First-principles data

LDA (VWN) run on 2H delafossite cuprous aluminate, -2.4% biaxial strain in the (11-20) plane finished: theoretical E_g^dir = 2.473 eV